Simulation summary

Calculations on a Ga3Ca5(1 0 1) slab in I4/mcm, #140 (top layer Ca, then Ga, Ca, Ga, Ca and Ca and, on the other side, top layer Ga, then Ca and Ca) with DFT-r2SCAN yield a mean surface excess energy per unit area of 0.78 J/m^2 and a directionally averaged mean tensile surface stress f of 0.0 N/m.

Calculations on the (011) surface of MgCo6AsP3 in Amm2 (ending in Mg over 2 Co and, on the other side, ending in Co over AsP) with DFT-r2SCAN yield a mean surface excess energy per unit area of 1.81 J/m^2 and a directionally averaged mean tensile surface stress f of 2.6 N/m.

Calculations on a wurtz-stannite GaCd2AgS4(1 0 0) slab (top layer AgGaS2, then S and, on the other side, top layer S, then 2 Cd) with DFT-r2SCAN yield a mean surface excess energy per unit area of 0.43 J/m^2 and a directionally averaged mean tensile surface stress f of 0.2 N/m.

With DFT-r2SCAN, we obtain for an In2Sc6O(1 1 1) slab in Fm-3m, #225 (top layer O, then Sc3In and, on the other side, top layer Sc3In, then Sc3In) a mean surface excess energy per unit area of 1.12 J/m^2 and a directionally averaged mean tensile surface stress f of 0.2 N/m.

With r2SCAN+rVV10, we obtain for a Bi3Sr4(1 1 0) slab in I-43d, #220 (top layer Bi, then Sr and, on the other side, top layer Sr, then Bi) a mean surface excess energy per unit area of 0.73 J/m^2 and a directionally averaged mean tensile surface stress f of 0.0 N/m.

Calculations on a Zn3Hf3N(1 1 1) slab in Fd-3m, #227 (top layer N (out of Zn3N), then Zn and, on the other side, top layer 3 Zn (out of Zn3N), then Zn) with DFT-r2SCAN yield a mean surface excess energy per unit area of 1.95 J/m^2 and a directionally averaged mean tensile surface stress f of 0.2 N/m.

With r2SCAN+rVV10, we obtain for a CdMgTe2(1 0 1) slab in Pm, #6 (top layer CdTe (out of CdMgTe2), then CdMgTe2 and, on the other side, top layer MgTe (out of CdMgTe2), then CdMgTe2) a mean surface excess energy per unit area of 0.36 J/m^2 and a directionally averaged mean tensile surface stress f of 0.1 N/m.

Calculations on a SnMgCu2Te4(0 0 1) slab in I-4, #82 (top layer a half layer of CuSn, then 2 Te) with r2SCAN+rVV10 yield a mean surface excess energy per unit area of 0.61 J/m^2 and a directionally averaged mean tensile surface stress f of 0.7 N/m.

Calculations on the (100) surface of Sc2NiIrAl4 in Amm2 (ending in Al over ScNi and, on the other side, ending in Al over ScIr) with DFT-r2SCAN yield a mean surface excess energy per unit area of 1.86 J/m^2 and a directionally averaged mean tensile surface stress f of 1.7 N/m.

With DFT-r2SCAN, we obtain for a Nb3Se4(21-30) slab in P6_3/m, #176 (top layer Se, then Nb, Se, a half layer of Se, Se, Nb and Nb and, on the other side, top layer Nb, then Se, a half layer of Se, Se, Nb, Nb, Se and Nb) a mean surface excess energy per unit area of 0.75 J/m^2 and a directionally averaged mean tensile surface stress f of 0.5 N/m.

Calculations on a Ga3BN4(1 1 0) slab in Cm, #8 (top layer Ga, then N and, on the other side, top layer N, then Ga and N) with DFT-r2SCAN yield a mean surface excess energy per unit area of 2.01 J/m^2 and a directionally averaged mean tensile surface stress f of -0.7 N/m.

Calculations on an Y8SiSe4S3(0001) slab in R-3m, #166 (top layer 4 Se, then 4 Y and, on the other side, top layer 4 Y, then SiS3) with DFT-r2SCAN yield a mean surface excess energy per unit area of 1.30 J/m^2 and a directionally averaged mean tensile surface stress f of 0.0 N/m.